DFT results

At the r²SCAN level, YZrSn in No. 129 shows an incompressibility of 79 GPa.
At the r²SCAN level, N-melilite (Y2Si3O3N4) shows a formation energy of -2.33 eV atom⁻¹.
According to the study of doping limits (r²SCAN, against HSE06's band edges), Sr3MoO6 in R-3 has an n-type Fermi-level limit below EC of -0.47 eV and a p-type Fermi-level pinning energy above the valence-band maximum of 1.29 eV.
At the r²SCAN+U level, BaV6O11 in No. 63 shows a formation energy of -2.64 eV atom⁻¹.
According to HSE06, Ga3BN4 in Cm has a theoretical E_gap of 3.64 eV.
According to r²SCAN, Fe4Co3Si3 in No. 160 has an incompressibility of 246 GPa.
At the r²SCAN level, the (011) facet of Au4Tl3Sn4 in No. 71 (remark: on (011), next to Sn) shows a r2SCAN E_act for surface dissociation of NH3 (gas-phase initial state) of 1.51 eV, an energy barrier for NH3 dissociation from the molecularly adsorbed state (r²SCAN) of 1.90 eV, an ETS(NH3 dissociation, r²SCAN) of 1.507 eV and an energy of dissociatively adsorbed NH3 with adjacent fragments, using the r²SCAN functional of 0.90 eV.
According to HSE06, CdAl4P4Se in R3m has a theoretical lowest direct bandgap of 3.13 eV and a theoretical band gap including spin-orbit coupling of 2.14 eV.
According to r²SCAN, an oxygen interstitial in ordered Hf0.5Ti0.5N in No. 166 has a single-atom oxygen binding energy in the host of -0.38 eV, a ΔV on adding one O atom of 12.0 Å³ and an O-induced change in net cell magnetic moment (one atom added) of 0.00 μ_B.
At the r²SCANh level, Sr4MnSn5O16 in No. 12 shows an average volume per atom of 14.5 Å³/atom.
At the r²SCAN level, the (021) surface of Ca3PdGe3 in Cmcm (remark: on (021), with the saddle 0.08 eV below the gas) shows a r2SCAN E_act for surface dissociation of H2 (gas-phase initial state) of 0 eV.
According to r²SCAN, ThScGe4 in No. 38 has a formation energy of -0.60 eV atom⁻¹.
At the the study of a defect in HSE06 (with r²SCAN+rVV10's lattice and size correction) level, interstitial H in Cd2Sn2SbAs3 in C2 shows a HSE06 ΔE_form(H_i, q = +1) at the top of the valence band with the chemical potential taken from H2 gas of 0.94 eV.
At the r²SCAN level, the (111) facet of filled skutterudite CeRu4Sb12 shows a surface energy of 1.16 J m-2.
According to r²SCAN, a neutral Co vacancy in MnCo in Pm-3m has a ΔM_tot per vacancy of -1.1 μ_B.
According to HSE06, Mg4Al6O13 in No. 217 has a theoretical E_gap of 5.60 eV.
According to r²SCAN, GdIr3B2 in No. 191 (remark: the magnetic order is undecided) has a maximum local magnetic moment of 7.19 μ_B, a μ_0M_s of 1.06 T, an unsigned degree of spin polarisation at EF of 11 % and a lowest energy among non-FM spin configurations, referenced to FM of 2 meV per magnetic atom.
At the r²SCAN level, the (010) facet of KCdGe in No. 14 shows a WF of 2.60 eV.
At the r²SCAN level, the (201) facet of Pd8Zn2P in No. 12 shows a r2SCAN-calculated energy of nondissociative adsorption of H2O of -0.50 eV.
At the derived from HSE06, and from the study of self-trapping (r²SCAN+rVV10, with the carrier's self-interaction removed), with any spin-orbit correction level, AgC6N5H4 in No. 2 shows a theoretical conduction band minimum relative to the small hole polaron level, with any spin-orbit correction to Eg of 2.80 eV.
At the r²SCAN level, the (001) facet of Bi2S6O21 in No. 2 shows a surface energy of 0.10 J m-2.
At the HSEsol level, AgCuAl2Te4 in No. 82 shows a theoretical E_gap of 2.13 eV.
At the r²SCAN level, Zr4Ni3Rh in No. 25 shows a D_calc of 7.86 g/cm³, an energy relative to the most stable decomposition products of 11 meV atom⁻¹, a cohesive energy (E_coh) of 5.80 eV atom⁻¹ and a density of states at the Fermi energy of 0.68 per eV per atom.
At the r²SCAN level, NaLi3SiO4 in I4/m shows a formation energy of -2.50 eV atom⁻¹.